| Crystal | Symmetry | Case | Functional | Remark | Result |
|---|---|---|---|---|---|
| bcc Fe | Im-3m | Pd substituting for Fe, 3.12% Pd | r²SCAN | - | DOS within ~0.4 eV of EF 0.693 states/eV per atom; spin polarization around the Fermi energy -61.39 %; net spin magnetisation per cell 83.5 μ_B; maximum site-projected spin moment 2.884 μ_B |
| monoclinic TaTi2Zr3N6 | C2/m | O(N) defect (site 2 of 2), 1 out of 18 | r2SCAN+SOC | - | DOS within ~0.4 eV of EF 0.384 states/eV per atom |
| tetragonal CuPd5As | P4/mmm | neutral Cu(Pd) defect (12-fold site), supercell size: 28 atoms | WC | - | DOS within ~0.4 eV of EF 0.551 states/eV per atom |
| monoclinic Ni7MnMg4 | P2/m | long dopant–dopant distance | GGA-PBEsol | - | DOS within ~0.4 eV of EF 0.820 states/eV per atom; maximum site-projected spin moment 2.846 μ_B; E_int of the pair (< 0 for attraction) -0.019 eV |
| monoclinic ordered In3Se0.5S0.5 | P2/m | - | GGA-PBEsol | - | DOS within ~0.4 eV of EF 0.377 states/eV per atom; ΔE_mix vs. R-3m In3Se and R-3m In3S 4.003 meV/atom |
| tetragonal Al2Rh4FeMg | P4/mmm | - | HSE | - | DOS within ~0.4 eV of EF 0.149 states/eV per atom; spin polarization around the Fermi energy -4.86 %; maximum site-projected spin moment 3.668 μ_B |
| VZr2Se6 | - | Br(Se) defect in a sheet, 1 out of 24 | r²SCAN | - | DOS within ~0.4 eV of EF 0.325 states/eV per atom; spin polarization around the Fermi energy 79.11 %; maximum site-projected spin moment 1.524 μ_B |
| orthorhombic GaHf3C | Cmcm | - | DFT-LDA | - | DOS within ~0.4 eV of EF 0.575 states/eV per atom |
| Sr3TaTi2O9 | P-3m1 | neutral Sr vacancy (site 1 of 2), 30-atom cell | GGA-PBEsol | - | DOS within ~0.4 eV of EF 0.000 states/eV per atom |
| Ta8Co15IrAl8 | F-43m | - | HSEsol | - | DOS within ~0.4 eV of EF 0.151 states/eV per atom; spin polarization around the Fermi energy 86.08 %; maximum site-projected spin moment 1.436 μ_B |
| NiPdTaTe3 | - | neutral V(Ta) defect in a sheet, supercell size: 36 atoms | AM05 | - | DOS within ~0.4 eV of EF 0.592 states/eV per atom |
| tetragonal Ag2Pd9Cr | P4/mmm | Li(Pd) defect (site 1 of 4), 1 out of 18 | HSE | not the ground state | DOS within ~0.4 eV of EF 0.482 states/eV per atom; spin polarization around the Fermi energy 41.26 %; net spin magnetisation per cell 4.234 μ_B; maximum site-projected spin moment 3.594 μ_B |
| tetragonal CoRu3WSi5 | P4mm | Mn(Ru) defect (next to 1 Co, 4 Ru, 8 Si and 1 W), 1 out of 12 | HSE | - | DOS within ~0.4 eV of EF 0.348 states/eV per atom |
| YScPt2 | P21/m | Co substituting for Pt (10-fold site), 1 in 16 | r²SCAN | - | DOS within ~0.4 eV of EF 0.529 states/eV per atom |
| monoclinic WMoNbSe6 | Cm | - | vdW-DF2 | - | DOS within ~0.4 eV of EF 0.413 states/eV per atom |
| cubic Cu7Rh | Fm-3m | neutral H(i) defect, supercell size: 32 atoms | DFT-LDA | - | DOS within ~0.4 eV of EF 0.422 states/eV per atom |